Sn₃HgSbAs (P2₁/m)
functional: linear response in r²SCAN
electron-phonon coupling constant λ: 1.00

Y2Tc3Rh (P63/mmc), (10-12) surface
functional: PBEsol
surface energy per unit area: 2.19 J/m^2

Ni₂MnSc (P4/mmm)
functional: r2SCAN
modulus of rigidity (G): 50 GPa
E: 133 GPa

Be₂₄Mg₆Se₂₅S₅ (P-4m2), (102) surface plane
functional: r²SCAN+rVV10
remark: may be polar
surface energy per unit area: 0.79 J/m^2

NaN3 (Pnnm)
functional: r2SCAN
degree of cancellation of the positive thermal expansivity contribution by negative-γ phonon modes at T = 300 K (r2SCAN meta-GGA): 0.00 %
Young's modulus times the square of the r2SCAN mean linear thermal expansion coefficient at 300 K: 45.6 J/(m³ K²)

LiMgAlO3 (Imm2)
functional: r2SCAN
mass density: 3.55 g cm⁻³
decomposition energy ΔE_d (compound minus competing phases): 46 meV atom⁻¹
cohesive energy per atom: 5.49 eV/atom

Mg2ZnO3 (Immm), temperature: 300, grain: 20
functional: Boltzmann equation in r²SCAN
average κ_L at 300 K (BTE, r2SCAN): 17.30 W/(m·K)
lattice thermal conductivity along the least conductive direction at 300 K (BTE, r2SCAN): 15.74 W/(m·K)
max/min LTC anisotropy at 300 K (DFT-r2SCAN + BTE): 1.26
⟨Γ/ω⟩ (phonon BTE, r2SCAN, 300 K): 1.92 %
Wigner coherence term as a fraction of the total lattice thermal conductivity at 300 K (r2SCAN, Boltzmann transport): 3.07 %
direction-averaged κ_L (r2SCAN, 300 K, 20 nm grains): 5.6 W/(m·K)

Mo₄RhCr₃Cu₆O₂₄ (C2/c)
functional: r2SCAN
bulk modulus B_0: 224 GPa

VMg₃S₄ (Pm-3m), temperature: 300
functional: Boltzmann equation in r²SCAN+rVV10
remark: without scattering by spins
average lattice thermal conductivity at 300 K (r2SCAN+rVV10): 22.1 W/(m·K)
lattice thermal conductivity along the least conductive direction at 300 K (BTE, r2SCAN): 22.06 W/(m·K)
max/min LTC anisotropy at 300 K (DFT-r2SCAN + BTE): 1.00

Bi₃Sn₄ (I-43d)
functional: r²SCAN+rVV10
mass density: 8.72 g cm⁻³
decomposition energy ΔE_d (compound minus competing phases): 138 meV atom⁻¹
cohesive energy per atom: 2.93 eV/atom
density of states at the Fermi level: 0.51 per eV per atom

GaZn₄Ag₃ (P-6m2)
functional: r2SCAN
modulus of rigidity (G): 37 GPa
E: 98 GPa

Mn₃SbN (P-4m2), double counting: fixed, bands: r2scan, kelvin: 600
functional: r²SCAN+DMFT at 600 K with a fixed double counting, paramagnetic, with an assumed rate for phonons
dc resistivity ρ at T = 600 K (DMFT): 193 μΩ·cm
DMFT thermopower in the paramagnetic state at 600 K: -6 μV/K